Simulation summary

At the PET-OMat-S (machine-learned potential) level, Ga3PdSc2 [#194] shows an elastic constant C44 of 53.31 GPa, a Poisson's ratio (Hill average) of 0.272, a longitudinal speed of sound in a polycrystal of 5.058 km/s, a transverse speed of sound in a polycrystal of 2.829 km/s and an elastic Debye temperature of 361.4 K.
At the B1WC level, Ge_As (site 1 of 2) in AgBa8As5 [#82] (dopant: Ge, 5%) (remark: doubtful) shows a calculated widest gap near the Fermi level of 0.883 eV.